Q: What does r²SCANh give for defect chalcopyrite zinc gallium telluride?
A: The high-frequency dielectric constant ε$_∞$ is 8.31, the frequency of the lowest Γ-point optical mode is 63 1/cm and the ω$_{max}$(Γ) with LO–TO splitting is 226 1/cm.

Q: What does HSE06, on the structure from r²SCAN+U give for monoclinic V$_2$In$_2$O$_7$ in C2/m?
A: The high-frequency dielectric constant ε$_∞$ is 5.41.